Crystal; Space group; Case; Method; Remark; Result
2H-molybdenum(IV) sulfide; -; substitutional Hf impurity at the Mo site (Hf_Mo), 12.5% Hf-doped; HLE16; -; "calculated largest eigenvalue gap in the neighborhood of the Fermi level 0.378 eV; calculated ε(lowest unoccupied) − ε(highest occupied) 0.000 eV"
SrNiSi2; R-3m; (10-10) face, 6.7 Å slab; r²SCAN+rVV10; -; surface formation energy 1.47 J m-2
In3Al3N5P; Cm; substitutional Ge impurity at the Al site (Ge_Al) (site 2 of 3), 1 of 9 replaced; DFT (PBEsol); -; calculated ε(lowest unoccupied) − ε(highest occupied) 0.000 eV
Ba2IrBiO6; P-1; -; DFT (PBEsol); -; "a 5.918 Å; lattice parameter b 5.927 Å; c lattice constant 5.965 Å; mass per unit volume 8.528 g/cm^3; mean NN distance 2.147 Å; mean interatomic distance between barium and its 12 nearest neighbouring atoms 2.997 Å"
Sc2GaAlAs4; Amm2; -; DFT-LDA; -; effective mass of electrons 0.40 mₑ
hafnium diantimonide; I4/mcm; (101) face, 11.3 Å slab; optB88-vdW; doubtful: it includes the strain energy of another functional's geometry; surface formation energy 1.12 J m-2
Co2NiAl3; P3m1; neutral Co on the Ni site (Co_Ni), 54-atom host supercell, chemical potentials taken from the elemental phases; vdW-DF-cx; doubtful: it includes the strain energy of another functional's geometry; E_f 0.32 eV
ordered PbSe0.75Te0.25; P4/mmm; substitutional Bi impurity at the Te site (Bi_Te), 1 of 4 replaced; optB88-vdW; doubtful; "net μ_spin per cell 0.360 μ_B; largest local magnetic moment (spin contribution) 0.117 μ_B"
MgHg2S3; Imm2; (010) surface, 12.3 Å film; DFT (PBEsol); -; ionization potential (IP) 6.05 eV
MgHfPt2SbAs; Fdd2; -; r2SCAN meta-GGA; -; "mass per unit volume 10.85 g/cm^3; mean NN distance 2.664 Å; a 8.754 Å; lattice parameter b 8.850 Å; c lattice constant 12.48 Å; mean interatomic distance between antimony and its 10 nearest neighbouring atoms 2.962 Å"
Pt7Cu5; Pmm2; -; optB88-vdW; doubtful: it includes the strain energy of another functional's geometry; E_f -0.11 eV/atom
SrCaSO; I41md; -; DFT (PBEsol); -; "mean clamped-ion dielectric constant 4.595; static refractive index n(0) averaged over directions 2.144; birefringence n_∥ − n_⊥ relative to the optic axis 0.006"
ordered AlP0.5Sb0.5; I-42d; substitutional Ge impurity at the Sb site (Ge_Sb), 1 of 10 replaced; PET-OMat-S (machine-learned potential); -; energy of substitution 0.69 eV
TaCl3Br; Immm; neutral Br self-interstitial (Br_i), 30-atom host supercell, chemical potentials taken from the elemental phases; HSE06+D3(BJ); doubtful: it includes the strain energy of another functional's geometry; E_f 1.14 eV
Y3IrAg2; P-3m1; -; PET-OMat-S (machine-learned potential); -; softest optical mode frequency at q = 0 (negative if unstable) 57.09 cm⁻¹
Ni10SnSiSe4; Cmmm; -; SevenNet-l3i5 (machine-learned potential); doubtful: it includes the strain energy of another functional's geometry; E_f -0.33 eV/atom